{"formula": "the reaction CH3OH* → CH3O* + H* on Ru(10-15) precovered with 2.2 tmm per nm²", "case": "1.35 nm² cell, tmm: trimethylenemethane", "xc": "rev-vdW-DF2", "remark": "this method missed its lab check on clean surfaces' barriers; the layer has a lower arrangement that the search missed; counts from the reactant's rearranged layer; the top may be too high, as its layer is in a higher form than the reactant's; the search may have missed a lower arrangement of the layer", "E_TS(covered) − E_TS(clean), both relative to the gas phase [eV]": 0.28}
{"formula": "reaction Rh(C2H4)2(acac)* → Rh(C2H4)(acac)* + C2H4* on Rh(111) precovered with 15.9 Zn per nm²", "case": "1.57 nm² cell, acac: acetylacetonate", "xc": "RPBE//rev-vdW-DF2", "remark": "it binds differently on the clean surface; the clean surface's value is doubtful", "E_TS(covered) − E_TS(clean), both relative to the gas phase [eV]": 0.76}
{"formula": "reaction AlH3(N(CH3)3)* → AlH3* + N(CH3)3* on Ir(111) precovered with 1.9 hfac per nm²", "case": "1.61 nm² cell, hfac: hexafluoroacetylacetonate", "xc": "optB88-vdW//rev-vdW-DF2", "remark": "the same calculation in rev-vdW-DF2 missed its lab check on clean surfaces' barriers; the barrier may be too high, as the path starts above the reactants' lowest state; only an estimate, as no saddle converged; the clean surface's value is doubtful; the clean surface's cell may differ in width; further bonds break past the saddle", "E_TS(covered) − E_TS(clean), both relative to the gas phase [eV]": -0.04}